Simulation summary

Q: What does HSE06 on r²SCAN geometries give for a Zn atom (bonded to 3 O and 1 H; to 3 O without the defect; 2.17 Å from the defect) at interstitial H (charge -1; as H on metal; nearest metals Zn at 1.7 Å, In at 1.9 Å, Zn at 2.2 Å, Zn at 3.3 Å and Zn at 3.3 Å) in a-InGaZnO (In:Ga:Zn = 5:1:6) (remark: such values missed their lab check; a learned potential made the glass; usually not the lowest form at this charge)?
A: The ⁶⁷Zn NMR quadrupolar coupling parameter C_Q is 49.0 MHz.